compound; space group; method; remark; formation energy [eV per atom]
chalcopyrite MgSiSb₂; -; AM05; -; -0.01
antiperovskite La₃InO; -; PBEsol; -; -1.49
NbNO; I41md; PBEsol; -; -1.75
tetragonal HfNbCN; I4₁md; r2SCAN+SOC; -; -1.26
monoclinic In₃AlP₃As; Cm; HSE06; doubtful: it includes the strain energy of another functional's geometry; -0.41
tetragonal CsRbMg₂Bi₂; P4mm; PBEsol; -; -0.51
tetragonal Ti₄Fe; I4/m; AM05; -; -0.17
trigonal RbKNaRhH₆; P3m1; rev-vdW-DF2; -; -0.34
NbTe2Br2; P-1; rev-vdW-DF2; -; -0.75
anti-Ruddlesden-Popper Sr₄Sb₂O; I4/mmm; r²SCAN; -; -1.83
hexagonal LaSc₃; P6̄m2; PBEsol; -; 0.06
tetragonal HfV₃P₂; I4mm; MS-B86bl; -; -0.87